First-principles data

- BaSn (Cmcm): DFT (r2SCAN) phonon-limited resistivity along the most conductive direction at room temperature 38.81 micro-ohm cm, resistivity anisotropy ρ_max/ρ_min 7.85, electrical resistivity due to phonon scattering at 77 K, calculated with Ziman's formula and the r2SCAN functional 14.46 micro-ohm cm, temperature coefficient of the phonon-limited resistivity at room temperature in r2SCAN 0.34 % per K, Drude relaxation time at room temperature (r2SCAN) 26.8 fs, plasma energy ħω_p (r2SCAN) 1.64 eV
- ClN3Sr2U (P63/mmc): DFT (r2SCAN) V/N 20.1 Å³ per atom
- MnSe2 (Pnnm): r2SCAN+rVV10 D_calc 5.39 g/cc, energy above the lowest-energy combination of other phases 82 meV/atom, cohesive energy Ec 3.56 eV/atom
- PdAs3 (Im-3): DFT (PBEsol) calculated Eg 0.00 eV
- CaF6NaY (P3): DFT (r2SCAN) formation energy -4.09 eV/atom
- HSTl (I4/m): hybrid DFT (HSE06) magnetic moment per atom 0.00 Bohr magnetons per atom
- As2HgO6 (P-31m): DD-r2SCANH with spin-orbit coupling minimum direct energy gap less the fundamental gap with the dielectric-dependent hybrid DD-r²SCANH 0.86 eV
- B4Mn2W (Immm): DFT (r2SCAN) D_calc 9.37 g/cc, energy above the lowest-energy combination of other phases 37 meV/atom, cohesive energy Ec 5.99 eV/atom, DOS at EF 0.30 per eV per atom
- BrHgI (Pmmn): r2SCAN+D4 smallest separation ΔE_min to the next band for near-edge hole states 0.20 eV, smallest principal effective mass of holes 0.42 m_0, largest principal effective mass of holes 9.03 m_0, VB1–VB2 splitting at the VBM 0.28 eV, mean in-plane effective mass of electrons me* 0.24 m_0
- BeFPSr (P4/nmm): DFT (r2SCAN) D_calc 3.73 g/cc, cohesive energy Ec 4.60 eV/atom
- As2Cu2KSm (P63/mmc): DFT (r2SCAN) D_calc 5.79 g/cc, energy above the lowest-energy combination of other phases 30 meV/atom, DOS at EF 0.25 per eV per atom
- BaBe2Cl6 (C2): r2SCAN+rVV10 formation energy -2.13 eV/atom